{"compound": "(-111) facet of monoclinic HfO2 hydroxylated to 2.3 terminal and 2.3 bridging OH sites per nm²", "system": "band of the torsion of OH bonded to Hf (mixed with the bend of OH bonded to Hf; 2 modes per cell) at the reacting site after the step Mo(CO)6 → Mo(CO)5* + CO, cell area 1.3 nm²", "method": "r²SCAN+rVV10", "remark": "the product may have lower forms; less sure, as it couples to atoms that were held", "participation of the named motion in the band [%]": 62}
{"compound": "hydroxylated α-cristobalite SiO2(101) (single silanols, 4.9 OH/nm²)", "system": "band of the bend of OH bonded to Si (mixed with the motion of the slab's own bonds; the lower in wavenumber of 2 such; one mode per cell) at the reacting site before the step O-SiH2I* + H2O → O-SiH2(OH)* + HI (earlier: SiH2I2 binds at O-H and loses I as HI), cell area 1.6 nm²", "method": "r²SCAN+rVV10", "remark": "less sure, as it couples to atoms that were held", "participation of the named motion in the band [%]": 55}